First-principles data

Within HSE, CsFeF6 (R-3m) (on the lattice of FrFeF6) is found to have a computed band gap of 4.11 eV.
Within PET-MAD-S 1.6 (machine-learned potential), RbKN2F (C2/m, #12) is found to have a polycrystalline shear modulus in the Voigt-Reuss-Hill approximation of 11.48 GPa, an E_Hill of 29.70 GPa, a frequency of the highest optical mode at Γ in the computed cell of 1944 cm-1, a ΔE_mix vs. C2/m K2N2F and C2/m Rb2N2F of 4.572 meV/atom, a Voigt-Reuss-Hill Poisson ratio ν_VRH of 0.293 and a longitudinal acoustic velocity (polycrystalline average) of 3.700 km s⁻¹.
Within GGA-PBEsol, Hf3NbCN3 (Pmmm, #47) is found to have a density of states N(E) averaged over approximately E_F ± 0.2 eV of 0.305 states/eV per atom, a polycrystalline shear modulus in the Voigt-Reuss-Hill approximation of 180.7 GPa, an E_Hill of 447.5 GPa, a Voigt-Reuss-Hill Poisson ratio ν_VRH of 0.238, a longitudinal acoustic velocity (polycrystalline average) of 6.503 km s⁻¹ and a transverse wave speed c_T in a polycrystalline solid of 3.811 km s⁻¹.
Within r²SCAN, Ca2Sn3O8 (C2/m) (-1% uniaxial strain along [010]) is found to have a strain energy per atom of 0.795 meV/atom and a uniaxial normal stress (compression negative) of -1.848 GPa.
CsRbCu4V2S8 (Pm, #6) was studied in GGA-PBEsol (remark: doubtful), where its orientationally averaged electronic relative permittivity ε_r,∞ equals 5.993 and its polarization-averaged long-wavelength refractive index equals 2.448.
Mg2Cd3Se2Te3 (Imm2, #44) (at p = 2 GPa) was studied in r²SCAN, where its lowest optical-branch frequency at the BZ center (negative for an imaginary mode) equals 28.02 cm-1, its orientationally averaged electronic relative permittivity ε_r,∞ equals 5.998 and its polarization-averaged long-wavelength refractive index equals 2.449.
KLuO2 (P63/mmc) was studied in HSE, where its lowest optical-branch frequency at the BZ center (negative for an imaginary mode) equals 40.34 cm-1.
YHgO6I (P312, #149) (constrained to the AcHgO6I lattice) was studied in r2SCAN+D3(BJ) (remark: without LO-TO splitting), where its top zone-centre optical mode equals 632 cm-1.
Within rev-vdW-DF2, Cd2OSe (P3m1, #156) (at p = 1 GPa) is found to have an average volume per atom of 22.1 Å³/atom.
Hg4Se3Te (R3m) was studied in PET-MAD-S 1.6 (machine-learned potential) (remark: without LO-TO splitting), where its top zone-centre optical mode equals 174 cm-1.
Within HSE, Ca2Au2AsP (P3m1, #156) (remark: doubtful; without LO-TO splitting) is found to have a top zone-centre optical mode of 229 cm-1.
Within mBEEF, Zr2TaRu6In3 (Cmmm, #65) (remark: doubtful: it includes the strain energy of another functional's geometry) is found to have a ΔH_f of -0.44 eV atom⁻¹.
CrAu3 (Pm-3m, #221) was studied in rMGGAC, where its magnetic moment per atom equals 1.17 μ_B/atom.
Within GGA-PBEsol, Mg4La2AlInO2 (I4/mmm, #139) is found to have a ΔH_f of -1.09 eV atom⁻¹.
Within GGA-PBEsol, ZnPtH6 (R-3, #148) is found to have a polycrystalline shear modulus in the Voigt-Reuss-Hill approximation of 21.78 GPa, an E_Hill of 53.67 GPa, a single-crystal elastic constant C11 of 62.43 GPa, a single-crystal elastic constant C12 of 9.21 GPa and a single-crystal elastic constant C13 of 16.63 GPa.
Cd2Ga2S5 (P-3m1) was studied in r2SCAN+rVV10 (remark: doubtful: it includes the strain energy of another functional's geometry), where its ΔH_f equals -0.80 eV atom⁻¹.
Within LDA, Zn5S2Se2Te (I-4m2, #119) (remark: doubtful: it includes the strain energy of another functional's geometry) is found to have a ΔH_f of -0.66 eV atom⁻¹.
Within PET-OMat-S (machine-learned potential), Hg2Cd3S4Se (R3m, #160) is found to have a ΔH_f of -0.44 eV atom⁻¹.
Within r²SCAN, Nb4CN3 (P-3m1, #164) is found to have an average volume per atom of 10.8 Å³/atom.
B5N4Sb (I-4, #82) was studied in GGA-PBEsol, where its static dielectric constant equals 10.1.
Ga2BP3 (Cmc21) was studied in HSE, where its computed band gap equals 1.87 eV.
Within HSE03, Li5Pd (P-62m, #189) is found to have an average volume per atom of 16.2 Å³/atom.
Within MS2, CdSnSe2 (P4/mmm, #123) is found to have an average volume per atom of 24.5 Å³/atom.
Ag2In3Al3 (R32, #155) was studied in LDA, where its computed band gap equals 0.00 eV.
Within HISS, NiSn2 (Fm-3m, #225) (remark: doubtful) is found to have a density of states N(E) averaged over approximately E_F ± 0.2 eV of 0.280 states/eV per atom and an avg. Fermi velocity v_F of 11.34 10⁵ m/s.
In2AlGaSe4 (Cm, #8) was studied in HSE, where its average volume per atom equals 28.3 Å³/atom.
KRb3Sr4BiAs3 (I4mm, #107) was studied in optPBE-vdW, where its ΔH_f equals -0.82 eV atom⁻¹.
Sn2PtS4Se2 (C2/m, #12) ((100) in-plane biaxial strain of +0.5%) was studied in r2SCAN+D3(BJ), where its computed direct band gap equals 1.375 eV.
In2Ga5P4As3 (Cm, #8) was studied in HSE, where its ΔH_f equals -0.43 eV atom⁻¹.
RbKPdBr4 (Pmmm, #47) (at p = 1.5 GPa) was studied in HSE (remark: without LO-TO splitting), where its top zone-centre optical mode equals 258 cm-1.
Al3BP3As (Pmm2, #25) was studied in GGA-PBEsol (remark: without LO-TO splitting), where its top zone-centre optical mode equals 641 cm-1.
TaAu2Cu (P4mm) was studied in r²SCAN, where its computed band gap equals 0.00 eV.